DFT results

1. bare (010) surface of NiSi (space group Pnma, b < a and b < c), surface Ni atom (bonded to 5 Si, and to Ti of the adsorbate; 0.1 Å below the adsorbate-free surface's top heavy atom) beside reacted TiBr4 (split into Br3Ti (on Ni and Si) and Br (on Si)), θ = 0.89 nm⁻²: r2SCAN+rVV10 (remark: the thin slab distorts; the surface is metastable, as it has a lower form; other products may be lower) smallest bond length d(Ni–Si) 2.30 Å, longest Ni-Si bond distance 2.57 Å, d(Ni–Ti_ads) 2.41 Å